| compound | space group | system | theory | volume per atom [Å3/atom] |
|---|---|---|---|---|
| Ba2MgAl2As4 | C2/m | - | PET-OMAD-S (machine-learned potential) | 24.9 |
| Zr2NbCo2 | Immm | +2.4% (001) biaxial strain | HSE06 hybrid DFT | 17.1 |